Cs3Bi2I6Cl3 (space group P-3m1, #164) was studied in HSE06, corrected for spin-orbit coupling, where its formation energy equals -1.17 eV per atom.
cubic cadmium difluoride was studied in revTPSS, where its TO phonon at Γ equals 216 cm⁻¹. Experimentally, it has a zone-centre TO phonon of 202 cm⁻¹ (fluorite, single crystal, 295 K).